tetragonal Fe₈SbAs₃ (No. 107) by SevenNet-l3i5 (machine-learned potential) (remark: doubtful: it relaxed to a cell whose proportions differ from the given one's by over 8%) -> volume 13.3 Å³ per atom
monoclinic In₆P₃SbAs₂ (No. 12) by DFT (PBEsol) -> transverse speed of sound in a polycrystal 2.162 km/s, elastic Debye temperature 256.2 K